First-principles data

Formula  Space group  System  Functional  Remark  Result
U₃Si₂C₂  I4/mmm, No. 139  -  r2SCAN meta-GGA  -  volume per atom 17 Å3/atom
SrBi₂Ta₂O₉  Aea2, No. 41  -  r2SCAN meta-GGA  -  shortest Ta–O distance 1.89 Å; shortest Bi–O distance 2.16 Å; shortest Sr–O distance 2.66 Å
CaB₂C₂ (1 0 3) surface  I4/mcm, No. 140  outermost layer BC, subsurface Ca, from the bulk band edges  HSE06 hybrid DFT  -  VBM depth below vacuum 4.0 eV
SrBiO₂Br  Cmcm, No. 63  hydrogen interstitial defect  HSE06 hybrid DFT  further charges may be stable  E(+1/−1) - E_VBM 3.19 eV; E_CBM - E(+1/−1) 1.06 eV
Sc5TaC4  C2/m  (001) surface, ending in half a plane of Sc over Sc and C  r2SCAN meta-GGA  -  E_surf 1.6 J m-2
Mg₂GaPN₄  Pmn2₁, No. 31  self-localized hole  r2SCAN meta-GGA  -  E_trap 0.16 eV; trap level above the valence band edge 0.75 eV; energy cost of the lattice distortion 0.59 eV
NaBa₄Sb₃O₁₂  Im3̄m, No. 229  barium-on-sodium antisite defect  HSE06 hybrid DFT  further charges may be stable  E(+1/0) - E_VBM 3.58 eV; E_CBM - E(+1/0) 0.00 eV
CaFePN  P4/nmm  (001) surface, ending in CaN over P  r2SCAN meta-GGA  -  local magnetic moment of the topmost Fe atoms 1.52 μ_B
chalcopyrite CdSiSb₂  -  antimony-on-silicon antisite defect  HSE06 hybrid DFT  -  E(+1/0) - E_VBM 0.94 eV; E_CBM - E(+1/0) 0.00 eV
BaMo(PO4)2  P-1  (110) surface, ending in O over O  r2SCAN+U  -  isotropic part of the surface stress tensor (positive for tension) 1.7 N/m
MnSeO₃ (0 1 0) surface  P2₁/c, No. 14  outermost layer Se (out of SeO), subsurface a half-occupied layer of Mn₂O₄, O (out of SeO), O, Mn, O, SeO, SeO, O, Mn, O and SeO  r2SCAN+U  -  E_surf 0.4 J m-2
Cs₂RbBiF₆ (1 1 0) surface  Fm3̄m, No. 225  outermost layer 2 F, subsurface Cs₂RbBiF₂  r2SCAN meta-GGA  -  occupied surface-state energy referenced to the valence band top 0.14 eV; unoccupied surface-state depth (E_c − E_ss) 0.50 eV; isotropic part of the surface stress tensor (positive for tension) 0.0 N/m
AgMgVO₄ (1 0 0) surface  Pnma, No. 62  outermost layer O, subsurface V, Ag and 3 O, from the bulk band edges  r2SCAN meta-GGA  -  VBM depth below vacuum 7.7 eV
Nb₂Se₃ (1 0 1̄) surface  P2₁/m, No. 11  outermost layer Se, subsurface Se and Se  r2SCAN meta-GGA  -  WF 4.8 eV
Ba₂ZnO₂F₂ (0 0 1) surface  I4/mmm, No. 139  outermost layer F, subsurface Ba  r2SCAN meta-GGA  -  outward displacement of the outermost F atoms relative to the slab centre -0.10 Å
Sr2SnO4  P42/ncm  (100) surface, ending in half a plane of O over O  r2SCAN meta-GGA  -  occupied surface-state energy referenced to the valence band top 0.31 eV; unoccupied surface-state depth (E_c − E_ss) 0.46 eV; isotropic part of the surface stress tensor (positive for tension) 0.9 N/m